ferroelectric orthorhombic hafnia, Sc_{Hf} defect, charge 0, spin 1/2, about C1 symmetry, nucleus: Hf with 7 O at 2.03 to 2.24 Å, 2.24 Å from the atom with the most spin / DFT-HSE06 (remark: a lower, rearranged state exists; the electron may be partly the host's own) / atomic spin population (Voronoi partitioning) -0.010 electrons / atomic p spin population ρp (PAW sphere) -0.001 electrons / d-projected spin magnetization within the atom's PAW sphere -0.010 electrons
rutile tin dioxide, Ga_{Sn}–Vac_{O} complex, charge +2, spin 1/2, about Cs symmetry, nucleus: Sn with 6 O at 2.02 to 2.21 Å, 2.21 Å from the atom with the most spin / r2SCAN on HSE06 geometries / atomic spin population (Voronoi partitioning) -0.006 electrons
monoclinic zirconium dioxide, Cl_{O}–Hf_{Zr} complex, charge 0, spin 1/2, on the O site with 3 Zr at a mean 2.09 Å, about C1 symmetry, nucleus: Zr with 7 O at 2.06 to 2.29 Å, 3.12 Å from the atom with the most spin / PBEsol on HSE06 geometries / atomic spin population (Voronoi partitioning) 0.159 electrons
monoclinic gallium(III) oxide, Li_{Ga}–Vac_{O} complex, charge +2, spin 1, on the Ga site with 4 O at a mean 1.84 Å and the O site with 3 Ga at a mean 1.91 Å, about Cs symmetry, nucleus: Ga with 6 O at 1.92 to 2.06 Å, 2.02 Å from the atom with the most spin, mean of 2 alike / DD-PBE0 on HSE06 geometries / atomic spin population (Voronoi partitioning) -0.006 electrons
4H-SiC in P63mc, interstitial Mo, 4H polytype, charge +3, spin 3/2, about C3v symmetry, nucleus: Si with 4 C at 1.76 to 2.06 Å and 1 Mo at 2.27 Å, 2.27 Å from the atom with the most spin, mean of 3 alike / DD-PBE0 on HSE06 geometries (remark: the ground state is unsure) / atomic spin population (Voronoi partitioning) 0.058 electrons
Si (silicon), Sb_{Si}–Te_{Si} complex, charge 0, spin 1/2, about C3v symmetry, nucleus: Si with 4 Si at 2.35 to 2.36 Å, 3.87 Å from the atom with the most spin, mean of 3 alike / PBEsol on HSE06 geometries (remark: the cell is far too small for this state) / atomic spin population (Voronoi partitioning) 0.011 electrons
cubic Y2O3 in Ia-3, Ni on Y's site, charge -1, spin 1, on the Y site with 6 O at a mean 2.28 Å, about S6 symmetry, nucleus: Y with 6 O at 2.22 to 2.36 Å, 3.97 Å from the atom with the most spin, mean of 6 alike / DFT-HSE06 / atomic spin population (Voronoi partitioning) 0.002 electrons / atomic p spin population ρp (PAW sphere) 0.001 electrons / d-projected spin magnetization within the atom's PAW sphere 0.001 electrons
α-quartz silica, Bi_{Si} defect, charge 0, spin 1/2, about C1 symmetry, nucleus: Si with 4 O at 1.59 to 1.63 Å, 1.62 Å from the atom with the most spin / PBEsol on HSE06 geometries / atomic spin population (Voronoi partitioning) 0.003 electrons
α-Al2O3 in R-3c, Hf on Al's site next to interstitial H, charge -1, spin 1/2, about C1 symmetry, nucleus: Hf with 1 H at 1.76 Å and 6 O at 2.07 to 2.21 Å, part of the defect and with the most spin / PBEsol on HSE06 geometries / atomic spin population (Voronoi partitioning) 0.465 electrons
Ge (germanium), As_{Ge}–Vac_{Ge} complex, at the measured lattice, charge -2, spin 1/2, about Cs symmetry, nucleus: Ge with 4 Ge at 2.45 to 2.46 Å, 4.28 Å from the atom with the most spin, mean of 2 alike / DD-PBE0 on HSE06 geometries (remark: probably depends on the cell's size; sensitive to the k-mesh) / atomic spin population (Voronoi partitioning) 0.019 electrons
GaAs (gallium arsenide), Ta_{i} defect, charge +2, spin 3/2, about Td symmetry, nucleus: Ga with 4 As at 2.37 to 2.54 Å and 1 Ta at 2.68 Å, 2.68 Å from the atom with the most spin, mean of 4 alike / DFT-HSE06 / atomic spin population (Voronoi partitioning) 0.054 electrons / net s-electron spin within the atom's projector augmented-wave sphere -0.006 electrons / d-projected spin magnetization within the atom's PAW sphere 0.035 electrons
diamond (carbon), Si_{C}–Vac_{C} complex, charge -1, spin 1/2, about C2h symmetry, nucleus: C with 3 C at 1.51 to 1.54 Å and 1 Si at 1.98 Å, with the most spin, mean of 4 alike / r2SCAN on HSE06 geometries / atomic spin population (Voronoi partitioning) 0.154 electrons
HfZrO4 (HZO) in Pc, monoclinic, W_{Hf}–Vac_{O} complex, polar orthorhombic phase, Hf and Zr in alternate (001) planes, charge 0, spin 1, on the O site with 2 Hf and 2 Zr at a mean 2.19 Å, about C1 symmetry, nucleus: Zr with 6 O at 2.04 to 2.36 Å, 3.3 Å from the atom with the most spin / DFT-HSE06 / atomic spin population (Voronoi partitioning) -0.011 electrons / net s-electron spin within the atom's projector augmented-wave sphere -0.002 electrons / atomic p spin population ρp (PAW sphere) -0.001 electrons / d-projected spin magnetization within the atom's PAW sphere -0.001 electrons
zinc-blende SiGe, Ag_{Si} defect, an ordered alloy, charge -2, spin 1/2, about C1 symmetry, nucleus: Ag with 4 Ge at 2.44 to 2.49 Å, part of the defect, 2.49 Å from the atom with the most spin / DD-PBE0 on HSE06 geometries / atomic spin population (Voronoi partitioning) 0.145 electrons
hexagonal La2O3 in P-3m1, Al on La's site next to F on O's site, charge 0, spin 1/2, on the O site with 6 La at a mean 2.73 Å, about C1 symmetry, nucleus: F with 5 La at 2.56 to 2.91 Å and 1 O at 2.94 Å, part of the defect, 2.72 Å from the atom with the most spin / PBEsol on HSE06 geometries (remark: the cell is far too small for this state) / atomic spin population (Voronoi partitioning) 0.002 electrons